Computed values

hcp Hf (P63/mmc), +1% biaxial strain in the (0001) plane; PET-OMat-S (machine-learned potential); strain energy per atom 2.721 meV/atom; average in-plane normal stress (+ tensile, − compressive) 1.921 GPa
graphite (C) (P63/mmc), -1.2% biaxial strain in the (0001) plane; GFN1-xTB (tight binding); strain energy per atom 11.97 meV/atom; average in-plane normal stress (+ tensile, − compressive) -19.23 GPa
alpha-quartz SiO2, +1% biaxial strain in the (0001) plane; WC; strain energy per atom 0.524 meV/atom; average in-plane normal stress (+ tensile, − compressive) 0.811 GPa
Mg3Sb2 (P-3m1), -1% uniaxial strain along [11-20]; DFT-PBEsol; strain energy per atom 0.433 meV/atom; uniaxial stress (tension positive) -0.534 GPa
w-BN (P63mc, #186), -1% biaxial strain in the (10-10) plane; non-SCC DFTB (tight binding); strain energy per atom 2.983 meV/atom; average in-plane normal stress (+ tensile, − compressive) -7.718 GPa
zinc-blende ZnO, +3% biaxial strain in the (111) plane, other dimensions held; DFT-PBEsol; strain energy per atom 18.43 meV/atom; average in-plane normal stress (+ tensile, − compressive) 9.042 GPa
GaBP2 (P3m1, #156), +1% biaxial strain in the (0001) plane; DFT-PBE; strain energy per atom 2.451 meV/atom; average in-plane normal stress (+ tensile, − compressive) 2.386 GPa
antifluorite Li2Se (Fm-3m), +2% uniaxial strain along [111]; DFT-PBE; strain energy per atom 1.321 meV/atom; uniaxial stress (tension positive) 1.254 GPa
MgZnO2 (P4/mmm), -1.2% biaxial strain in the (001) plane; PET-OMat-S (machine-learned potential); strain energy per atom 2.281 meV/atom; average in-plane normal stress (+ tensile, − compressive) -3.144 GPa
ZnSe, -2.4% biaxial strain in the (001) plane; rSCAN; strain energy per atom 7.715 meV/atom; average in-plane normal stress (+ tensile, − compressive) -2.166 GPa
rock-salt PbSe (Fm-3m), -0.5% biaxial strain in the (111) plane; SCAN; strain energy per atom 0.382 meV/atom; average in-plane normal stress (+ tensile, − compressive) -0.389 GPa
rutile SnO2 (P42/mnm, #136), -3% biaxial strain in the (001) plane; DFT (LDA); strain energy per atom 22.18 meV/atom; average in-plane normal stress (+ tensile, − compressive) -10.49 GPa